crystal	space group	system	method	remark	result
Zn$_{2}$GeSiAs$_{4}$	I$\bar{4}$	-	HSE06 with spin–orbit coupling	-	σ/τ at zero doping and T = 900 K 0.0016 ×10¹⁸ per Ω m s
Hf2Se3S	P-3m1	electrons	r2SCAN with spin–orbit coupling	The undoped crystal's own electrons and holes change the coefficient by 10 μV/K or more up to 10¹⁸ per cm³ at 600 K and up to 10¹⁹ at 900 K, and the second set's often at heavier doping and lower temperature too. Those values hang on the gap, and on giving electrons and holes the same relaxation time. r2SCAN usually makes a gap too narrow. HSE06 gives these bands a gap of 1.05 eV	Seebeck coefficient at 600 K and a carrier concentration of 1e+18 cm⁻³ -621 μV K⁻¹; Seebeck coefficient at 600 K and a carrier concentration of 1e+19 cm⁻³ -441 μV K⁻¹; Seebeck coefficient at 600 K and a carrier concentration of 1e+20 cm⁻³ -255 μV K⁻¹; Seebeck coefficient at 600 K and a carrier concentration of 1e+21 cm⁻³ -118 μV K⁻¹